First-principles data

revTPSS run on CaPd2Sb (space group R-3m) finished: cell volume per atom = 21.0 Å³ per atom
HSE06+D3(BJ) run on LuSbI6 (space group C2) finished: electron effective mass = 0.76 m_0